First-principles data

According to DFT (r2SCAN), monoclinic BaPt2BiAs (space group No. 11) has a number of 5p electrons per barium atom in filled states of 6.0, a barium 5p band centre (filled states only, Fermi level at zero) of -13.66 eV, a number of 5d electrons per platinum atom in filled states of 9.1, a platinum 5d band centre (filled states only, Fermi level at zero) of -3.25 eV, a number of 6s electrons per bismuth atom in filled states of 1.9 and a bismuth 6s band centre (filled states only, Fermi level at zero) of -11.12 eV.
At the r2SCAN+rVV10 level, triclinic C19H15N3O2 (space group No. 2) shows a number of 2p electrons per nitrogen atom in filled states of 3.6 and a DOS-weighted average of E − E_VBM over occupied N 2p states of -4.34 eV.
At the r2SCAN+rVV10 level, monoclinic Bi2AsSe (space group No. 13) shows a mean Bader atomic volume of bismuth of 27.0 Å³, a mean Bader atomic volume of arsenic of 26.9 Å³ and a mean Bader atomic volume of selenium of 28.5 Å³.
According to r2SCAN+rVV10, cubic Fr2Pb2O3 (space group No. 199) has a calculated energy band gap of 2.0 eV.
According to DFT (r2SCAN), orthorhombic Ca3Zn2In3 (space group No. 63) has a reflectivity for light of wavelength 450 nm of 51 %, a reflectivity for light of wavelength 550 nm of 61 %, a reflectivity for light of wavelength 633 nm of 63 % and a reflectivity for light of wavelength 650 nm of 64 %.
According to DFT (r2SCAN), hexagonal Cs3Cr2H9 (space group No. 194) has a hole eff. mass (c direction) of 46 m_0.
At the r2SCAN with spin–orbit coupling level, tetragonal Sc2MnSnC (space group No. 123) shows a magnetocrystalline anisotropy constant of 0.26 MJ/m³ and a magnetocrystalline energy of 0.14 meV per magnetic atom.
At the DFT (r2SCAN) level, orthorhombic BaAuZn (space group No. 71) shows a C_abs/V of a small sphere in water (400–700 nm) of 37 μm²/μm³ and a C_abs/V of a small sphere in water (700–1350 nm) of 7.0 μm²/μm³.
According to DFT (r2SCAN), Ca3Pd2Ag (space group Cmmm) has an unscreened Drude plasma energy of 4.95 eV, a minimum unscreened plasma energy over polarizations of 4.76 eV, a position of the lowest plasmon resonance of 9.96 eV, a plasmonic quality factor −ε_1/ε_2 at 633 nm of 1.9, a solar absorptivity of the opaque material of 30 % and a daylight transmittance of a 10 nm film of 51 %.
According to DFT (r2SCAN), hexagonal Y2Co12Si7 (space group No. 174) has a plasma frequency ω_p of 1.55 eV, an RMS Fermi velocity of 1.39 ×10⁵ m/s, a ρλ of 32.1 ×10⁻¹⁶ Ω m², a ħω_p,min of 1.23 eV, a Drude plasma energy (maximum over directions) of 2.05 eV and a product of bulk resistivity and mean free path (ρ_0λ) along the optimal axis of 18.8 ×10⁻¹⁶ Ω m².
At the DFT (r2SCAN) level, monoclinic La3Pd4In2 (space group No. 12) shows a rigidity modulus of 22.8 GPa, an elastic modulus of 62.2 GPa, a lateral contraction ratio ν of 0.37, a D_calc of 8.29 g/cm3, a modulus of hydrostatic compression of 76.1 GPa and a universal elastic anisotropy (A_U) of 0.45.
According to r2SCAN+rVV10, Nb3VTe6 (space group P6322) has an incompressibility of 66 GPa.
At the DFT (r2SCAN) level, tetragonal Ti2Ni2Ga (space group No. 127) shows a real part of the dielectric function at 633 nm of 1.5 and an ε_2 at 633 nm of 32.
According to DFT (r2SCAN), orthorhombic NiGe2 (space group No. 64) has a ρλ product along the least favorable axis of 21.7 ×10⁻¹⁶ Ω m².
According to r2SCAN+U+rVV10, orthorhombic SrMnBr4 (space group No. 66) has a calculated smallest valence-to-conduction band separation at the same k-point of 3.96 eV.
According to r2SCAN+U, Sr2BiFeO6 (space group I4/m) has a m_e* in the ab plane of 0.62 m_0 and a m_e*[001] of 0.45 m_0.
At the r2SCAN with spin–orbit coupling level, rhombohedral Nb3CrFe8 (space group No. 160) shows a local orbital moment on Cr for spin quantisation along the c axis of -0.031 μ_B and a m_orb(Cr) for M ∥ a of -0.031 μ_B.
At the DFT (r2SCAN) level, ZnIn2GeO6 (space group R3) shows a pressure coefficient of the band gap dE_g/dP of 30.9 meV/GPa, a calculated band gap volume deformation potential of -4.44 eV, a calculated derivative of the smallest direct gap with respect to ln V of -4.64 eV and a modulus of hydrostatic compression of 144 GPa.
At the DFT (r2SCAN) level, orthorhombic NiPd3 (space group No. 63) shows a D_calc of 11.1 g/cm3.
At the DFT (r2SCAN) level, Sr2MgAu3Al4 (space group P-4m2) (remark: metallic, and in good metals electrons carry most of the heat) shows a B/G of 2.32, a speed of longitudinal sound waves of 4.07 km s⁻¹, a transverse sound velocity of 2.13 km s⁻¹, a Debye velocity of 2.38 km s⁻¹, a Debye temperature θ_D of 254 K and a minimum phonon thermal conductivity of 0.59 W/m-K.
According to DFT (r2SCAN), tetragonal CaAgRuF6 (space group No. 102) has a principal component of the electric field gradient at the ruthenium site of -18.3 ×10²¹ V/m², a ruthenium electric field gradient (EFG) asymmetry parameter of 0.06, an unsigned quadrupole coupling constant (QCC) of Ru of 203 MHz and a highest-frequency Ru NQR line of 60.9 MHz.
According to DFT (r2SCAN), Ba2BiCu2S5 (space group C2/m) has a reflectivity for light of wavelength 450 nm of 26 %, a reflectivity for light of wavelength 550 nm of 22 %, a reflectivity for light of wavelength 633 nm of 18 % and a reflectivity for light of wavelength 650 nm of 17 %.
According to DFT (r2SCAN), YSc4O (space group Cmcm) has a L* of 76, a CIELAB a* of 3, a CIELAB b* of 2 and a colour coordinate C* (CIELAB) of 4.
According to r2SCAN+rVV10, triclinic K2AgSbCl6 (space group No. 2) has an energy separation ΔE to the next valence band of 0.98 eV.
At the DFT (r2SCAN) level, monoclinic BaP2O6 (space group No. 14) shows a m_e* at 11° from the ab-plane normal of 0.49 m_0 and an effective mass of electrons in the plane perpendicular to that direction of 0.52 m_0.
According to DFT (r2SCAN), NaAl11O17 (space group R3m) has an energy above the convex hull of 17 meV/atom, an atomization energy per atom of 6.29 eV/atom and a D_calc of 3.21 g/cm3. When NaAl11O17 (beta-alumina, P63/mmc) is measured, the density is 3.24 g/cm³ (298 K).
According to DFT (r2SCAN), hexagonal LaIr3B2 (space group No. 191) has a C_abs/V of a small sphere in water (400–700 nm) of 12 μm²/μm³ and a C_abs/V of a small sphere in water (700–1350 nm) of 4.4 μm²/μm³.
At the DFT (r2SCAN) level, rhombohedral CaMg2TeO6 (space group No. 146) shows a m_e* in the ab plane of 0.51 m_0 and a m_e*[001] of 0.58 m_0.
According to r2SCAN+U+rVV10, triclinic BeCrSnF6 (space group No. 1) has a mean Bader atomic volume of beryllium of 1.3 Å³, a mean Bader atomic volume of chromium of 11.2 Å³, a mean Bader atomic volume of tin of 21.9 Å³ and a mean Bader atomic volume of fluorine of 14.7 Å³.
At the DFT (r2SCAN) level, tetragonal LaNiAuSn2 (space group No. 129) shows a principal component of the electric field gradient at the lanthanum site of 1.98 ×10²¹ V/m², a lanthanum electric field gradient (EFG) asymmetry parameter of 0.00, an unsigned quadrupole coupling constant (QCC) of La of 9.88 MHz, a highest-frequency La NQR line of 2.12 MHz, a principal component of the electric field gradient at the nickel site of -1.30 ×10²¹ V/m² and a nickel electric field gradient (EFG) asymmetry parameter of 0.00.
At the DFT (r2SCAN) level, orthorhombic Ba2Sr (space group No. 71) shows a plasma frequency ω_p of 2.01 eV, an RMS Fermi velocity of 3.48 ×10⁵ m/s, a ρλ of 44.2 ×10⁻¹⁶ Ω m², a ħω_p,min of 1.83 eV, a Drude plasma energy (maximum over directions) of 2.14 eV and a product of bulk resistivity and mean free path (ρ_0λ) along the optimal axis of 38.8 ×10⁻¹⁶ Ω m².
According to r2SCAN+U, monoclinic LiNpSn2Br8 (space group No. 10) has an average net Bader charge per Li atom of 0.92 e, an average net Bader charge per Np atom of 2.01 e, an average net Bader charge per Sn atom of 1.22 e and an average net Bader charge per Br atom of -0.67 e.